Computed values

When the recoil ejection of Al from the surface of pristine Al(111) after an uptake of 1.2 O atoms nm⁻² (kick along the outward normal to the Al atom, which has 9 Al-Al and 1 Al-O bonds to the surface and lies 0.76 Å below the highest atom, 0.83 nm² cell at 0 K, one trajectory after a recoil of 5.224 eV) is calculated with r2SCAN molecular dynamics, the net upward shift of the aluminum atom 75.3 fs into the trajectory is 3.54 Å, the net upward shift of the aluminum atom 93.3 fs into the trajectory is 4.01 Å, the net upward shift of the aluminum atom 120.3 fs into the trajectory is 4.55 Å and the net upward shift of the aluminum atom 150.3 fs into the trajectory is 5.03 Å. We ran r2SCAN molecular dynamics on the recoil ejection of Al from the surface of bare AlN(10-10) (kick 25° from the outward normal at a random open azimuth to the Al atom, which has 3 Al-N bonds to the surface and lies 0.21 Å below the highest atom, 0.93 nm² cell at 0 K, one trajectory after a recoil of 15.51 eV) and found that its net upward shift of the aluminum atom 55.62 fs into the trajectory is 3.56 Å, its net upward shift of the aluminum atom 67.84 fs into the trajectory is 4.02 Å and its net upward shift of the aluminum atom 83.01 fs into the trajectory is 4.50 Å.